According to PBEsol, the AlMn<sub>2</sub>Zn(110) surface (P4/mmm, No. 123) (3.8 Å thin film) has an electronic DOS in a window of about ±0.2 eV centered on the Fermi energy of 1.071 states/eV per atom, a spin polarisation in the vicinity of the Fermi level of -50.96 % and a maximum local spin moment of 3.147 Bohr magnetons.
At the revPBE level, Al substituting for Sn in chalcopyrite BeSnAs2 (I-42d) (1 in 8) shows a substitution energy of -0.25 eV.
According to PBE, Al<sub>4</sub>GeO<sub>8</sub> (C2/m, No. 12) has an electron effective mass m* of 0.41 m_e.
At the LDA level, a sheet of GaIn<sub>2</sub>Se<sub>3</sub> shows a CBM depth below vacuum of 4.23 eV.